Simulation summary

* orthorhombic BaLu2Te4 in Pnma, orthorhombic: r²SCAN+rVV10 hole effective mass along the a axis 0.22 m_0, m_h* along c 0.89 m_0, effective hole mass parallel to b 1.5 m_0
* monoclinic Zr20Sn13 in P2/m, monoclinic: r2SCAN meta-GGA mean Bader charge on zirconium atoms 1.09 e, mean Bader charge on tin atoms -1.67 e
* orthorhombic Y3Zn3Si in Imm2, orthorhombic: r2SCAN meta-GGA mean Bader charge on yttrium atoms 1.56 e, mean Bader charge on zinc atoms -1.12 e, mean Bader charge on silicon atoms -1.32 e
* La5Rh3Al2 in I213: r2SCAN meta-GGA shear modulus μ 18.4 GPa, Young modulus 50.7 GPa, lateral contraction ratio ν 0.38, crystallographic density D_x 6.96 g/cc, bulk modulus (K) 67.7 GPa, universal anisotropic index 0.55
* rhombohedral Ba2LaPd9 in R-3m, rhombohedral: r2SCAN meta-GGA average Bader volume of Ba 22.7 Å³, average Bader volume of La 21.7 Å³, average Bader volume of Pd 19.1 Å³
* Ca3YMg4 in P4/mmm: r2SCAN meta-GGA site-resolved magnetic moment (Y) 0.16 Bohr magnetons
* orthorhombic Sr2Rh5As4 in Fmmm, orthorhombic: r2SCAN meta-GGA lightness (L*) 74, CIELAB a* (+ red, − green) 1, CIE b* 4, metric chroma C*_ab 4
* (NH4)2PO3F·H2O in P21/c: r²SCAN+SOC magnitude of the valence-band spin splitting 0.00 meV, valence-band spin-splitting strength α_v 0.00 eV Å, conduction-band spin splitting 0.00 meV, conduction-band spin-splitting constant α 0.00 eV Å
* hexagonal SnNbS2 in P-6m2, hexagonal: r2SCAN meta-GGA reflectivity (450 nm) 42 %, reflectivity (550 nm) 44 %, reflectivity (633 nm) 47 %, reflectivity (650 nm) 48 %
* CsCo2S2 in I4/mmm: r2SCAN meta-GGA slope of ln(magnetic moment) vs. ln(volume) -0.03, bulk modulus (K) 48.8 GPa
* Ta3Nb4Sn in P4/mmm: r2SCAN meta-GGA width of the hyperbolic region 0.00 eV, average imaginary part of the interband relative permittivity (800–2500 nm) 48
* tetragonal NdRh2P2 in P4/nmm, tetragonal: r2SCAN meta-GGA average imaginary part of the interband relative permittivity (800–2500 nm) 26